First-principles data

With r2SCAN hyperfine tensors in a cluster-correlation expansion, we obtain for NV⁻ in diamond with cap Ge at (+2, +1, 0)% strain, 0.57% ¹³C a T2* (Ramsey) of 3.12 µs and a spin-echo decoherence time T2 of 1.75 ms.